DFT results

- amorphous In2O3, O atom (bonded to 4 In; 2.98 Å from the defect) at an O vacancy (charge 0; the missing O was bonded to 4 In; nearest metals In at 2.0 Å, In at 2.1 Å, In at 2.3 Å, In at 2.8 Å and In at 3.4 Å): LAK on r2SCAN geometries (remark: such values missed their lab check; a learned potential made the glass; the structure isn't a minimum in HSE06; it may ionize in a larger cell) NQCC C_Q for ¹⁷O -2.32 MHz